With rev-vdW-DF2, we obtain for SiBr2Cl adsorbed on the (131) surface of C54-phase TiSi2 with mixed Si/Ti termination (lattice parameters a < b < c) (remark: this method missed its lab check) a formation energy referenced to gas-phase HCl, SiH4, HBr and H2 of -4.70 eV.
With harmonic transition-state theory on r²SCAN+rVV10//rev-vdW-DF2, we obtain for the elementary step MoO2I2* + H* → MoO2I* + HI* on Mo(110) (remark: the same calculation in rev-vdW-DF2 missed its lab check on barriers; a bond is so stretched that an adsorbate may be little more than its pieces; no saddle, and the path may rise further) a log10(k_rev/s⁻¹) at 300 °C, per site at unit coverages of 12.6.
Calculations on a Si atom (bonded to 3 Si at 2.35 to 2.37 Å and 1 Ge at 2.39 Å; 7.3 Å into the Si0.75Ge0.25 from the Si0.75Ge0.25/SiO2 interface at the channel's lower face) in a stack of HfO2/SiO2 on Si0.75Ge0.25(001) strained to Si with HSE06 (remark: one small model of the interface; the alloy is an ordered stand-in) yield a q_Si (IAO, ground state) of 0.02 e.
Calculations on an additional H atom in a-Mo2C (highest transition state along the easiest infinite diffusion path in a single cell, Mo neighbor distances 1.75/1.80/1.81 Å, no ZPVE) with PBEsol on rescaled r²SCAN geometries (remark: not checked against measurements; for H in metallic glasses such barriers are mostly above the measured ones; a learned potential made the glass) yield an overall activation barrier per atom for permeation from H2 in the gas phase of 0.54 eV and a diffusion activation energy E_D of 0.84 eV.
With r2SCAN, we obtain for a Ga atom (bonded to 4 O; 3.94 Å from the defect) at interstitial H (charge -1; as a hydroxyl; nearest metals Zn at 2.6 Å, In at 2.8 Å, Ga at 2.9 Å, Ga at 2.9 Å and In at 3.1 Å) in low-density a-InGaZnO4 model with ρ = 5.53 g·cm⁻³ (remark: not checked against measurements; a learned potential made the glass; it may ionize in a larger cell; metals trap two of the electrons, and in HSE06 such forms are almost never as stable as charge +1; without the cell's charged background, about 0.2 eV higher per unit of positive charge; with the core hole its sign may differ) a Ga 1s binding energy shift without final-state effects, relative to the Ga average in the defect-free film of -0.09 eV and a ΔE_B(Ga 1s, initial state) with respect to the same site in the defect-free cell of -0.08 eV.
With rev-vdW-DF2, we obtain for a bilayer of H-MoSTe (S-Mo-Te from the bottom) on MoSe2 sliding from AbA BaB to AbA CbC stacking (stacking sequence read from the bottom up, capital letters denote anions, lattice-matched by strain) (remark: not checked against measurements) a unit-cell parameter of 3.317 Å, an electrostatic potential step change (top − bottom, in vacuum) of -51.1 mV and a switchable vertical polarization in 2D (half the absolute difference in areal dipole density between the two states) of 0.226 pC/m.
Calculations on an Al atom (bonded to 5 O at 1.79 to 1.89 Å; 2.9 Å into the amorphous Al2O3 from the interface) in a stack of Al2O3 on In-terminated InAs(001) with HSE06 (remark: one small model of the interface) yield a q_Al (IAO, ground state) of 1.31 e.
With HSE06 ΔSCF on r²SCAN geometries, we obtain for the Sb(Si)–Sn(Si) pair in diamond cubic silicon (charge +1, atom: Si with 3 Si at 2.34 to 2.35 Å and 1 Sb at 2.54 Å, 2.5 Å from the defect) (remark: such values missed their lab check; one k-point can split like atoms by about 0.3 eV; the frozen core may make Si's shifts 10 to 20% too large) an E_B(Si 2p) − E_B(Si 2p, perfect crystal) of 0.59 eV.
With HSE06, we obtain for Mo on B's site in Al7BN8 (space group Cm) (an ordered alloy) a 300 K emission peak width (FWHM) for capture of a VBM hole by the 0 charge state of 0.64 eV.
With transition-state theory on r²SCAN+rVV10, we obtain for butanoic acid adsorbed on a-SiO2 with an OH site density of 4.1 sites/nm² (A = 1.45 nm², P = 10 Pa) (remark: not checked against measurements; one patch of a glass that a learned potential made; the slab has a lower form) a log10(θ) at adsorption-desorption equilibrium for the intact molecule, 250 °C, reactions ignored of -2.4.
With HSE06 on r²SCAN geometries, we obtain for an O atom (bonded to 3 Ga; 3.25 Å from the defect) at an O vacancy (charge 0; the missing O was bonded to 3 Ga; nearest metals Ga at 1.6 Å, Ga at 1.6 Å, Ga at 1.9 Å, Ga at 3.4 Å and Ga at 3.5 Å) in amorphous Ga2O3 (remark: such values missed their lab check; a learned potential made the glass) a nuclear quadrupole coupling constant C_Q of ¹⁷O of 5.47 MHz.
With HSE06 on r²SCAN geometries, we obtain for an O atom (bonded to 1 In, 1 Ga and 2 Zn; 3.79 Å from the defect) at an O vacancy holding two H (charge +2; as one H on metal and a hydroxyl; the missing O was bonded to 1 Ga and 3 Zn; nearest metals Ga at 1.7 Å, Zn at 2.1 Å, Zn at 2.2 Å, Zn at 2.7 Å and Ga at 3.0 Å) in amorphous InGaZnO_x (In/Ga/Zn molar ratio 1/3/2) (remark: such values missed their lab check; a learned potential made the glass; includes a lasting rearrangement of the glass) a nuclear quadrupole coupling constant C_Q of ¹⁷O of -1.56 MHz.
Calculations on the gas-phase reaction SnCl3(NEtMe) → SnCl2(NEtMe) + Cl with PBE0-D3(BJ) yield a bond dissociation enthalpy at 298 K of 317.6 kJ mol⁻¹ and an entropy change of the reaction at 298 K and 1 bar of 152 J/(mol K).
Calculations on Be(C) in 4H-silicon carbide (space group No. 186) (4H polytype, C k site, charge state +4, off-site Be resembling an interstitial-vacancy pair, free-carrier scattering neglected, defect concentration 1×10²⁰ cm⁻³, directionally averaged) with r²SCAN + T-matrix and Boltzmann transport (remark: this method missed its lab check on dopants that give free carriers; the defect's scattering is probably a little low) yield a phonon thermal conductivity at 300 K with defect-induced force-constant changes but no mass difference of 189 W m-1 K-1.
With r²SCAN+rVV10, we obtain for a 180° ferroelectric domain wall lying in the (10-10) plane of wurtzite CuI ((10-10) inversion domain boundary, IDB* structure, ε_xx = ε_yy = -3% with z ∥ c) (remark: not checked against measurements; sensitive to the k-mesh; a lower form on the path isn't counted) an areal energy density of the domain wall of -109 mJ/m².
With r²SCAN+rVV10, we obtain for orthorhombic antipolar Hf0.5Zr0.5O2 (space group No. 61, Pbca) containing zinc on 9.38% of its cation sites and charge-balancing oxygen vacancies on 4.69% of its O sites (fully relaxed, single Zr15Hf14Zn3O61 SQS) a volume/cation of 33.27 Å³.